Simulation summary

When a surface O atom (bonded to 3 Mo, and to W of the adsorbate; 0.1 Å above the adsorbate-free surface's top heavy atom; one of 2 alike) beside the adsorbed product of the step WF6 → WF5* + F* on p(2×1)-O/Mo(110) (0.5 ML, threefold hollow) (adsorbate coverage of 0.89 per nm²) is calculated with PBEsol ΔSCF on r²SCAN+rVV10 geometries (remark: its lab check passed, but had no case like this; the product may have lower forms), the BE(O 1s) relative to the Fermi edge with single-line experimental calibration is 531.27 eV.
When an O atom (in ClMoO2; bonded to Mo; accepting an H bond from O; one of 2 alike) of the adsorbed product of the step O-H* + MoO2Cl2 → O-MoO2Cl* + HCl on Si0.5Ge0.5(100), with OH on each dimer's Si and H on its Ge, on alternate sides of the row (coverage 0.82 per nm²) is calculated with r²SCAN ΔSCF on r²SCAN+rVV10 geometries (remark: its lab check passed, but had no case like this; one random arrangement of the alloy; the product may have lower forms; less sure, as electrons probably drifted into a level that the hole pulls down), the binding energy E_b of the oxygen 1s level with respect to the vacuum level of the surface without adsorbates (calibrated to one measured line) is 535.50 eV.
We ran r²SCAN ΔSCF on r²SCAN+rVV10 geometries on a surface O atom (bonded to Si, and to Sn of the adsorbate; 0.4 Å below the adsorbate-free surface's top heavy atom) beside the adsorbed product of the step O-Sn(NMe2)3* + H → O-Sn(NMe2)2(NMeCH2)* + H2 (earlier: Sn(NMe2)4 binds at O-H and loses NMe2 as HNMe2) on α-cristobalite SiO2(101) surface with 4.9 single silanol groups per nm² (adsorbate coverage of 0.61 per nm²) (remark: its lab check passed, but had no case like this; the product may have lower forms) and found that its binding energy E_b of the oxygen 1s level with respect to the vacuum level of the surface without adsorbates (calibrated to one measured line) is 537.07 eV, its ΔE_B(O 1s) relative to the substrate line is -0.91 eV, its O 1s initial-state shift vs. the substrate line is -0.29 eV and its final-state (screening) contribution to the O 1s binding energy shift from the substrate line is -0.62 eV.
We ran HSE06 ΔSCF on r²SCAN+rVV10 geometries on an O atom (in C2H3O2; bonded to C; accepting 2 H bonds from O) of reacted acetic acid (split into C2H3O2 (on Zr) and H (on O)) on hydroxylated m-ZrO2(-111) slab with 4.5 bridge-bonded OH per nm² of surface (adsorbate coverage of 0.75 per nm²) (remark: its lab check passed, but had no case like this; other products may be lower) and found that its binding energy E_b of the oxygen 1s level with respect to the vacuum level of the surface without adsorbates (calibrated to one measured line) is 536.43 eV and its ΔE_B(O 1s) relative to the substrate line is 1.80 eV.
When an O atom (in C5MoO5; bonded to C, and to Co of the surface; one of 2 alike) of reacted Mo(CO)6 (split into C5MoO5 (on Co) and CO (on Co)) on bare Co(0001) slab (adsorbate coverage of 1.19 per nm²) is calculated with RPBE ΔSCF on r²SCAN+rVV10 geometries (remark: its lab check passed, but had no case like this; other products may be lower), the BE(O 1s) relative to the Fermi edge with single-line experimental calibration is 531.01 eV.
When a surface O atom (bonded to 2 Al, and to Hf of the adsorbate; 0.1 Å below the adsorbate-free surface's top heavy atom; one of 2 alike) beside the adsorbed product of the step O-H* + O-HfCl3* → (O)2HfCl2* + HCl (earlier: HfCl4 binds at O-H and loses Cl as HCl) on hydroxylated α-Al2O3 (0001) facet with bridge-bonded OH at a surface concentration of 15.3/nm² (adsorbate coverage of 0.73 per nm²) is calculated with PBEsol ΔSCF on r²SCAN+rVV10 geometries (remark: its lab check passed, but had no case like this; the product may have lower forms), the binding energy E_b of the oxygen 1s level with respect to the vacuum level of the surface without adsorbates (calibrated to one measured line) is 534.30 eV and the ΔE_B(O 1s) relative to the substrate line is -0.04 eV.
When a surface O atom (bonded to 2 Hf, and to Hf of the adsorbate; 0.4 Å below the adsorbate-free surface's top heavy atom) beside the adsorbed product of the step N-H* + HfCl4 → N-HfCl3* + HCl on aminated monoclinic HfO2(001) with 3.8 × 10¹⁴ cm⁻² bridging NH2 and 3.8 × 10¹⁴ cm⁻² bridging OH (adsorbate coverage of 0.95 per nm²) is calculated with PBEsol ΔSCF on r²SCAN+rVV10 geometries (remark: its lab check passed, but had no case like this; the surface is metastable, as it has a lower form; the product may have lower forms), the binding energy E_b of the oxygen 1s level with respect to the vacuum level of the surface without adsorbates (calibrated to one measured line) is 534.90 eV and the ΔE_B(O 1s) relative to the substrate line is 0.09 eV.
We ran PBEsol ΔSCF on r²SCAN+rVV10 geometries on a surface O atom (bonded to 2 Ru, and to Si of the adsorbate; 0.6 Å above the adsorbate-free surface's top heavy atom) beside reacted SiH2Cl2 (split into ClHSi (on O and Ru), H (on Ru) and Cl (on Ru)) on (0001) face of ruthenium with 25% of its hcp hollows filled by oxygen in a 2×2 superstructure (adsorbate coverage of 0.99 per nm²) (remark: its lab check passed, but had no case like this; other products may be lower) and found that its BE(O 1s) relative to the Fermi edge with single-line experimental calibration is 530.25 eV.
When an O atom (bonded to 1 Al at 1.82 Å, 1 W at 2.13 Å and 1 Zr at 2.18 Å; bonded to the added Al; 2.0 Å into the orthorhombic Hf0.5Zr0.5O2 from the electrode's outer plane that the polarization points towards) at Al on Zr's site (3.1 Å into the orthorhombic Hf0.5Zr0.5O2 from the electrode's outer plane that the polarization points towards) in a stack of orthorhombic Hf0.5Zr0.5O2 MIM structure (W(001) electrodes, O excess of 6.0 atoms/nm²) is calculated with PBEsol ΔSCF on r²SCAN geometries (remark: atoms' shifts narrowly missed their lab check; one small model of the interface; the stack has a lower, rebuilt form; the oxide's binding energies are probably too high), the O 1s XPS peak position in binding energy (E_F = 0, calibrated to one measured peak) is 530.23 eV.
We ran HSE06 ΔSCF on r²SCAN+rVV10 geometries on a surface O atom (bonded to H and Zn; accepting 2 H bonds from O; 0.6 Å above the adsorbate-free surface's top heavy atom) beside intact adsorbed EtOH on hydroxylated wurtzite ZnO(0001) surface with 5.6 OH per nm² in bridge sites (adsorbate coverage of 0.92 per nm²) (remark: the slab has an unscreened polarization field; the slab's own field lowers the top's lines by roughly 0.2 eV against the substrate's; at best metastable, as a reacted form is lower; a bond of the surface opens) and found that its binding energy E_b of the oxygen 1s level with respect to the vacuum level of the surface without adsorbates (calibrated to one measured line) is 534.85 eV and its ΔE_B(O 1s) relative to the substrate line is 1.73 eV.
We ran RPBE ΔSCF on r²SCAN+rVV10 geometries on a surface O atom (bonded to Ir, and to C of the adsorbate; 0.8 Å above the adsorbate-free surface's top heavy atom) beside reacted dicobalt hexacarbonyl tert-butylacetylene (split into C10H10Co2O4 (on Ir), CO (on Ir and O) and CO2 (with O from the slab, with no bond to the surface)) on Ir(111), with a quarter layer of O in fcc hollows (2×2) (coverage 0.98 per nm²) (remark: its lab check passed, but had no case like this; other products may be lower) and found that its BE(O 1s) relative to the Fermi edge with single-line experimental calibration is 530.31 eV.
When an O atom (bonded to H and Si) of gaseous hydroxytrimethylsilane (SiMe3(OH)) (free molecule) is calculated with r²SCAN ΔSCF on r²SCAN+rVV10 geometries, the O 1s BE (vs. E_vac, one-point calibration to experiment) is 538.13 eV, the O 1s core-level shift with respect to O bound to 2 H atoms in gaseous H2O is -1.77 eV, the O 1s initial-state shift vs. O bound to 2 H in H2O(g) is -0.51 eV and the final-state effect on the O 1s core-electron binding energy shift from O bonded to 2 H in gaseous H2O is -1.26 eV.
We ran RPBE ΔSCF on r²SCAN+rVV10 geometries on an O atom (bonded to C and Si, and to Si of the surface) of intact adsorbed SiMe3(OMe) on bare, unpassivated NiSi(010) (space group No. 62, Pnma setting, b shortest) (adsorbate coverage of 0.89 per nm²) (remark: its lab check passed, but had no case like this; the thin slab distorts; the surface is metastable, as it has a lower form) and found that its BE(O 1s) relative to the Fermi edge with single-line experimental calibration is 533.75 eV.
When a surface O atom (bonded to Ga, and to Mo of the adsorbate; 0.3 Å above the adsorbate-free surface's top heavy atom) beside reacted MoO2Cl2 (split into ClMoO2 (on Ga and O) and Cl (on Zn)) on bare amorphous InGaZnO4 (coverage 0.86 per nm²) is calculated with PBEsol ΔSCF on r²SCAN+rVV10 geometries (remark: its lab check passed, but had no case like this; one small patch, and a learned potential made the glass; other products may be lower; less sure, as electrons probably drifted into a level that the hole pulls down), the binding energy E_b of the oxygen 1s level with respect to the vacuum level of the surface without adsorbates (calibrated to one measured line) is 537.91 eV and the ΔE_B(O 1s) relative to the substrate line is 1.82 eV.
When a surface O atom (bonded to 2 Ga, and to Si of the adsorbate; 0.2 Å above the adsorbate-free surface's top heavy atom) beside the adsorbed product of the step SiMe3(NMe2) → SiMe3* + NMe2* on adsorbate-free β-Ga2O3(010) (adsorbate coverage of 0.73 per nm²) is calculated with HSE06 ΔSCF on r²SCAN+rVV10 geometries (remark: its lab check passed, but had no case like this; the surface is metastable, as it has a lower form; the product may have lower forms), the binding energy E_b of the oxygen 1s level with respect to the vacuum level of the surface without adsorbates (calibrated to one measured line) is 537.37 eV and the ΔE_B(O 1s) relative to the substrate line is 1.08 eV.
We ran RPBE ΔSCF on r²SCAN+rVV10 geometries on a surface O atom (bonded to 3 Ti, and to Al of the adsorbate; level with the adsorbate-free surface's top heavy atom) beside intact adsorbed AlMe3 on TiN(111), with a full layer of O in the places of the next N, and H on one O in three (coverage 1.08 per nm²) (remark: its lab check passed, but had no case like this; an idealized termination) and found that its BE(O 1s) relative to the Fermi edge with single-line experimental calibration is 530.71 eV.
We ran r²SCAN ΔSCF on r²SCAN+rVV10 geometries on an O atom (in C4H13N2OTi; bonded to H and Ti; accepting an H bond from O) of the adsorbed product of the step O-Ti(NMe2)3* + H2O → O-Ti(NMe2)2(OH)* + HNMe2 (earlier: Ti(NMe2)4 binds at O-H and loses NMe2 as HNMe2) on hydroxylated anatase TiO2(001) at a terminal OH coverage of 4.7 nm⁻² (adsorbate coverage of 0.78 per nm²) (remark: its lab check passed, but had no case like this; the real surface's full reconstruction is left out; the product may have lower forms) and found that its binding energy E_b of the oxygen 1s level with respect to the vacuum level of the surface without adsorbates (calibrated to one measured line) is 536.91 eV, its ΔE_B(O 1s) relative to the substrate line is 1.26 eV, its O 1s initial-state shift vs. the substrate line is -0.34 eV and its final-state (screening) contribution to the O 1s binding energy shift from the substrate line is 1.60 eV.
When an O atom (bonded to Ru, and to 3 W of the surface; one of 3 alike) of intact adsorbed RuO4 on bare W(110) slab (adsorbate coverage of 0.88 per nm²) is calculated with RPBE ΔSCF on r²SCAN+rVV10 geometries (remark: its lab check passed, but had no case like this; partly dissociated, with a bond stretched by over 18%; at best metastable, as a reacted form is lower), the BE(O 1s) relative to the Fermi edge with single-line experimental calibration is 531.20 eV.
We ran r²SCAN ΔSCF on r²SCAN+rVV10 geometries on an O atom (bonded to 3 Rh of the surface) of reacted H2O2 (split into O (on Rh) and H2O (on Rh)) on bare Rh(111) (coverage 1.01 per nm²) (remark: other products may be lower) and found that its BE(O 1s) relative to the Fermi edge with single-line experimental calibration is 530.02 eV.
When an O atom (bonded to 1 Ti at 1.96 Å and 2 Hf at 2.09 to 2.24 Å; 2.3 Å from the defect's centre; 2.1 Å into the amorphous HfO2 from the electrode's outer plane) at an O vacancy (2.1 Å into the amorphous HfO2 from the electrode's outer plane) in a stack of TiN(001)/a-HfO2/TiN(001) stack with 5.2 extra O atoms per nm² is calculated with r²SCAN ΔSCF (remark: atoms' shifts narrowly missed their lab check; one small model of the interface; the stack has a lower, rebuilt form; the oxide's binding energies are probably too high), the O 1s XPS peak position in binding energy (E_F = 0, calibrated to one measured peak) is 530.57 eV.
When a surface O atom (bonded to Si, and to C of the adsorbate; level with the adsorbate-free surface's top heavy atom) beside reacted CF2 (turned into CHF2 (with H from the slab, on O)) on (OH + H)/Si(100)-(2×1) (one pair per dimer, all OH on one side of the row) (adsorbate coverage of 0.85 per nm²) is calculated with r²SCAN ΔSCF on r²SCAN+rVV10 geometries (remark: other products may be lower), the binding energy E_b of the oxygen 1s level with respect to the vacuum level of the surface without adsorbates (calibrated to one measured line) is 537.04 eV.